The reaction O-H* + Ru(cymene)(chd) → O-Ru(cymene)(chd·H)* (Ru(cymene)(chd) = (1,3-cyclohexadiene)(p-cymene)ruthenium) at a full inhibitor layer of (dimethylamino)trimethylsilane (bound by SiMe3(NMe2) + H* → SiC3H9* + C2H7N; 2.8 per nm²) on a-SiO2 (4.1 OH/nm²) (supercell area 1.45 nm², p_gas = 10 Pa) was studied in transition-state theory on r2SCAN+rVV10 (remark: not checked against measurements; a spectator ligand has slipped on or left its metal; one patch of a glass that a learned potential made; the product can fall back, so it assumes a further step that takes 1 s; the slab has a lower form; with estimated vibrations), where its common logarithm of the net per-site reaction rate in s⁻¹ at 150 °C, competition from other reactions ignored equals -34.3, its common logarithm of the net per-site reaction rate in s⁻¹ at 250 °C, competition from other reactions ignored equals -30.9 and its common logarithm of the net per-site reaction rate in s⁻¹ at 350 °C, competition from other reactions ignored equals -28.5.

Within PBEsol on r2SCAN geometries, Cr on Cu's site at the intrinsic stacking fault on (111) in Cu (Fm-3m, No. 225) (remark: not checked against measurements) is found to have a segregation energy at the site closest to the fault plane (negative = bound) of 0.001 eV.

Within r2SCAN+rVV10//PBE0-D3(BJ), the gas-phase reaction CH3CH(CH3)NCHCHNC(CH2)CH3 → CH3C(CH2)NCHCHNC(CH3)CH3 + H (remark: not checked against measurements) is found to have a heat of reaction, ΔH, at 298 K of 285.7 kJ mol⁻¹.

Within ωB97M-V//ωB97X-D3(BJ), the Mo(CO) + Cl⁺ dissociation channel of isolated MoCl(CO)⁺ (remark: not checked against measurements) is found to have a reaction energy for dissociation at 0 K of 9.96 eV.

WFCl2 → WFCl + Cl (gas phase) was studied in PBE0-D3(BJ)//ωB97X-D3(BJ) (remark: not checked against measurements; includes a large, rough spin-orbit shift; a ground state's spin is unsure), where its bond strength (BDE, 0 K) equals 4.47 eV.

The reaction AlMe3 → C3H8Al* + H* (by C-H scission; AlMe3 = trimethylaluminium) at a full inhibitor layer of (dimethylamino)trimethylsilane (bound by SiMe3(NMe2) → SiC5H14N* + ½ H2; 2.0 per nm²) on clean W(110) (supercell area 1.48 nm², p_gas = 10 Pa) was studied in transition-state theory on r2SCAN+rVV10 (remark: not checked against measurements; from a constrained structure, not a true saddle; other bonds change too; the top may be a constrained point on the way into the layer; with estimated vibrations), where its common logarithm of the net per-site reaction rate in s⁻¹ at 150 °C, competition from other reactions ignored equals 1.7, its common logarithm of the net per-site reaction rate in s⁻¹ at 250 °C, competition from other reactions ignored equals 1.4 and its common logarithm of the net per-site reaction rate in s⁻¹ at 350 °C, competition from other reactions ignored equals 1.3.

Within RPBE ΔSCF on r2SCAN+rVV10 geometries, an O atom (bonded to H and C, and to Ir of the surface) of intact adsorbed CF3COOH on clean Ir(111) (adsorbed at an areal density of 0.98/nm²) (remark: its lab check passed, but had no case like this) is found to have an O 1s core-level binding energy relative to E_F (calibrated against one experimental peak) of 532.28 eV.

atomic O adsorbed on bare bixbyite Y2O3(111) (coverage 0.52 per nm²) was studied in RPBE-D3//r2SCAN+rVV10 (remark: not checked against measurements), where its E_slab+ads − E_slab − E_ads,free equals -2.77 eV and its adsorption energy with respect to 1/2 O2(g) equals 0.12 eV.

Within r2SCAN+rVV10, polar orthorhombic (Pca21) Hf0.5Zr0.5O2 with Ca on 6.25% of the cation sites and compensating vacancies on 3.12% of the O sites (stress-free, one quasi-random Hf15Zr15Ca2O62 cell, single domain, axis 1 the long one and 3 along the polarization as counted from fluorite) is found to have a clamped-ion piezoelectric coefficient e33 of 0.55 C m⁻², an e33, ionic part of -1.75 C m⁻² and a clamped-ion C33 of 420 GPa.

Within CCSD(T)//ωB97X-D3(BJ), the gas-phase dissociative ionization e⁻ + AlMe2(OH2) → AlMe(OH2) + CH3⁺ + 2 e⁻ (remark: not checked against measurements) is found to have a thermodynamic threshold (T = 0 K) of 11.88 eV.

P replacing Cu at the (101)[010] STGB in θ-CuAl2 (areal solute density 1/0.92 nm⁻²) was studied in RPBE (remark: not checked against measurements; a lower structure of the clean boundary exists; the solute relaxes over 1 Å off that site), where its segregation energy at the most stable site, relative to a substitutional site in bulk CuAl2 (negative = favorable segregation) equals 0.04 eV.

A Zn atom (bonded to 4 O at 1.90 to 2.19 Å) in InGaZnO4 with an amorphous structure (defect-free, melt-quenched sample 2) was studied in r²SCAN (remark: such values missed their lab check; a learned potential made the glass), where its ⁶⁷Zn quadrupole coupling constant (C_Q) equals -31.8 MHz and its quadrupolar asymmetry parameter η_Q equals 0.63.

the reaction Ru(C2H5)Cp(CO)* → Ru(C2H5)(CO)* + (Cp)* on Ru(10-15) was studied in harmonic transition-state theory on rev-vdW-DF2 (remark: this method missed its lab check on barriers; the barrier may be too low, as DFT didn't follow the whole path; the barrier may be far too high, as the path may not begin at the reactant's lowest pose), where its log10 k_fwd (s⁻¹) at 200 °C equals 7.9, its log10 k_fwd (s⁻¹) at 300 °C equals 8.8, its log10 k_fwd (s⁻¹) at 400 °C equals 9.4 and its common logarithm of the rate constant of the back reaction in s⁻¹ per site, at 300 °C and unit coverages equals 5.2.

Within r2SCAN+rVV10, the reaction Mo(cht)(CO)2* + H2 → Mo(cht)(CO)2(H2) (which leaves the surface) on amorphous Si3N4 with 4.3 NH2 and 4.3 NH sites per square nanometer on which Mo(cht)(CO)3 has released CO to leave adsorbed Mo(cht)(CO)2 (1.16 nm² supercell) (remark: one patch of a glass that a learned potential made; the slab has a lower form) is found to have a net Bader charge of the reacting N atom at the TS of -1.95 e and a net Bader charge of the reacting Mo atom at the TS of 1.34 e.

Within rev-vdW-DF2 on r2SCAN+rVV10 geometries, one CO molecule in Si28B6P4O75 glass (a borophosphosilicate with Si, B and P in the atomic proportions 14:3:2) (lowest-energy site in one cell, centered 3.15 Å from the nearest atom of the pristine glass, shortest contact C–B 2.90 Å) (remark: not checked against measurements; the glass is a bond-switching model) is found to have a binding energy of the dissolved species in the host (free gas as zero, negative if bound) of -0.31 eV.

The reaction Si-C + H2O → Si-OH + H-C of one molecule with one Si-C bond in Si40O40N18C10H14 model of amorphous SiOCN with 11 at.% hydrogen (at a single typical bond 1.86 Å long, where the attacked Si has 2 Si–O, 1 Si–N and 1 Si–C bonds and the leaving C has 2 C–H and 2 C–Si bonds, the reacting one at 109°, 110° and 112° to the others) was studied in r2SCAN on r2SCAN+rVV10 geometries (remark: the same calculation in r2SCAN+rVV10 missed its lab check on reaction energies; the glass is a bond-switching model), where its product-state energy with the free molecule plus empty glass as the zero of energy (negative = more stable) equals -0.07 eV.